With r²SCAN+rVV10, we obtain for the band of the rock of CH3 bonded to N (the highest in wavenumber of 3 such; one mode per cell) at the reacting site before the step NMe2* → NMe* + CH3* (earlier: NMe2 is adsorbed alone) on bare (0001)-oriented Ru (simulation cell of 1.0 nm²) a contribution of the assigned motion to the band of 73 %.